{"compound": "MgGa2P2", "space_group": "No. 194", "method": "PET-OMAD-S (machine-learned potential)", "bulk modulus B0 [GPa]": 70}
{"compound": "SrPbP", "space_group": "No. 187", "system": "pressurized to 2 GPa", "method": "GGA-PBE", "density of states within about 0.2 eV of the Fermi energy [states/eV per atom]": 0.348, "⟨vF⟩ [10⁵ m/s]": 6.377}
{"compound": "Na3VO4", "space_group": "I-42m", "system": "+2.4% biaxial strain in the (001) plane", "method": "GGA-PBE", "V/N [A^3/atom]": 15.6}
{"compound": "WO2", "system": "sheet", "method": "r²SCAN", "computed VBM–CBM gap [eV]": 1.49}
{"compound": "HfCl4", "space_group": "No. 13", "method": "PBE+D3(BJ)", "shortest Cl–X distance (X in the first shell) [Å]": 2.317, "d_max from Cl to its first coordination shell [Å]": 2.647}
{"compound": "Sr2V3O9", "space_group": "Cc", "method": "PBE+U", "magnetic moment per atom [Bohr magnetons per atom]": 0.07}
{"compound": "ordered In0.5Ga0.5N", "space_group": "No. 156", "system": "uniaxial strain ε = -3% along [1-100]", "method": "MACE-MPA-0 (machine-learned potential)", "remark": "without LO-TO splitting", "top zone-centre optical mode [cm⁻¹]": 642}
{"compound": "AuGaF4", "space_group": "No. 65", "method": "PBE+D3(BJ)", "computed VBM–CBM gap [eV]": 0.25}